First-principles data

compound, symmetry, system, theory, remark, result
Fe4Co3PtNi2, P4mm, "(110) surface, 6.0 Å film", HSE06, doubtful: it includes the strain energy of another functional's geometry, surface formation energy 2.03 J/m2
orthorhombic barium orthosilicate, "Pnma, orthorhombic", "point defect Sb_Si, 1 in 4", LDA, doubtful: it includes the strain energy of another functional's geometry, substitutional energy 6.64 eV
MoN (molybdenum mononitride), "P31c, trigonal", "point defect Pt_Mo (site 1 of 2), 1 in 24", HSE06, doubtful: a reported test of magnetic order or of stability may not show what is said of it, substitutional energy 4.54 eV
Sr3PbGe2Se8, "C2, monoclinic", -, r2SCAN, -, effective mass of electrons 0.66 m_e
AsNbO4, "P-1, triclinic", "point defect Nb_i (q = 0), 36-atom cell, from the pure elements", HSE06+D3(BJ), doubtful: it includes the strain energy of another functional's geometry, defect formation energy 0.64 eV
V12SnGe3, "Pmmm, orthorhombic", "point defect Al_Ge (site 2 of 2), 1 in 6", OFR2, -, "near-Fermi-level density of states (DOS, window half-width ≈ 0.4 eV) 1.235 states/eV per atom"
Ti4Ru5Ge, P4/mmm, -, PBEsol, without LO-TO splitting, highest Γ-point phonon frequency 368 cm⁻¹
In4Ga3PAs6, "P1, triclinic", "point defect V_In (q = 0) (site 1 of 4), 28-atom cell", r2SCAN, -, average outward relaxation of the first-neighbor shell around the defect -0.201 Å; maximum displacement of a host atom from its unrelaxed position 0.443 Å